Simulation summary

formula	space group	functional	average volume per atom [Å³ per atom]
RhGaO4	I41md	DFT-PBEsol	10.2
orthorhombic GeSi3	Pmmn	DFT-HSE06	20.7